First-principles data

When the SnGeSeTe(11-20) surface (space group R3m, No. 160) (4.2 Å thick layer) is calculated with PBE, the valence band maximum below the vacuum level is 4.6 eV.
When a sheet of InS (space group P63/mmc) (2 layers) is calculated with PBE+D3(BJ), the cleaving energy is 0.3 J m-2.